DFT results

Q: What does r²SCAN give for a Ge dangling bond (Ge_3≡Ge•) with added H near the HfO2/Ge(001) interface (at a depth of 0.4 Å in Ge, measured from interface 1 between its upper (001) face and HfO2) (remark: one site in one model; a lower structure may be missing; not checked against measurements)?
A: The Eb(H) at constant q = 0 (vs. free H atom, Eb > 0 means bound) is 2.82 eV, the binding energy Eb with respect to a free H atom (EF at the Ge VBM, Eb > 0 if bound) is 2.74 eV, the BE relative to gas-phase atomic H (EF = (EC + EV)/2 of Ge, positive = favorable binding) is 2.61 eV and the hydrogen binding energy referenced to the free atom for a Fermi level at the germanium conduction band edge (positive when bound) is 2.48 eV.

Task: estimate the r²SCAN result for C on Si's site with added H near the interface of SiO2 on the polar faces of 4H-SiC (5.8 Å into the 4H-SiC from interface 1, the Si face, (0001), of 4H-SiC against SiO2) (remark: one site in one model; the passivant doesn't stay bonded at the defect; not checked against measurements).
Answer: Eb(H) at constant q = +1 (vs. free H atom, Eb > 0 means bound) 3.52 eV, Eb(H) at constant q = 0 (vs. free H atom, Eb > 0 means bound) 2.04 eV, binding energy relative to an isolated H atom (positive if bound) with the Fermi level at the 4H-SiC valence band maximum 3.16 eV and binding energy with respect to free atomic hydrogen for a mid-gap Fermi level in 4H-SiC (positive means favourable) 2.04 eV

Task: estimate the HSE06 result for the hydrogen-decorated oxygen vacancy close to the a-Al2O3/bixbyite-In2O3(001) interface (2.4 Å away from interface 1, within the bixbyite In2O3) (remark: one site in one model; the passivant doesn't stay bonded at the defect; its depth differs with its charge; not checked against measurements).
Answer: E_bind referenced to a free H atom (Fermi energy at the VBM of bixbyite-phase In2O3, positive if favorable) 5.05 eV and energy gain on capture of a neutral H atom from vacuum (Fermi level at the gap centre of In2O3 in the bixbyite structure, positive if exothermic) 3.75 eV

Q: What does HISS give for oxygen-vacancy–hydrogen complex near the interface of an amorphous Al2O3 film on amorphous InGaZnO4 (1.6 angstroms inside the InGaZnO4 (amorphous) from interface 2) (remark: one site in one model; includes a wider rearrangement of the stack; not checked against measurements)?
A: The Eb(H) at constant q = +1 (vs. free H atom, Eb > 0 means bound) is 3.31 eV.

Task: estimate the HISS result for a regular Si-Si bond with added H near the interface of SiO2 on Si(001) (model 3) (1.6 Å into the Si from interface 1) (remark: one site in one model; the defect moves or rebonds away from this site; not checked against measurements).
Answer: Eb(H) at constant q = +1 (vs. free H atom, Eb > 0 means bound) 3.18 eV and binding energy Eb with respect to a free H atom (EF at the Si VBM, Eb > 0 if bound) 2.31 eV

Task: estimate the HSE06 result for a near-interface N–H complex (N on the Si site) in Al2O3/Si(001) (at a depth of 3.5 Å in Si, measured from interface 1 between its upper (001) face and Al2O3) (remark: one site in one model; includes a wider rearrangement of the stack; not checked against measurements).
Answer: Eb(H) at constant q = +1 (vs. free H atom, Eb > 0 means bound) 2.18 eV

Q: What does r²SCAN give for Fe_Ga with an additional H near the a-SiO2/a-InGaZnO4 interface, model 2 (4.1 angstroms inside the InGaZnO4 (amorphous) from interface 1) (remark: one site in one model; an unsure charge correction; not checked against measurements)?
A: The dissociation energy for release of a free H atom, EF = E_VBM of a-InGaZnO4 is 4.79 eV.

Q: What does r²SCAN give for an O vacancy with added H near the interface of amorphous HfO2 on amorphous SiO2 (1.2 Å into the amorphous HfO2 from interface 1) (remark: one site in one model; a nearby site is lower; a lower state of another sort isn't counted; a lower structure may be missing; the passivant doesn't stay bonded at the defect; includes a wider rearrangement of the stack; not checked against measurements)?
A: The dissociation energy for release of a free H atom, EF = E_VBM of a-HfO2 is 5.14 eV and the detachment energy of hydrogen as a free atom when the Fermi level lies at midgap of amorphous HfO2 is 2.92 eV.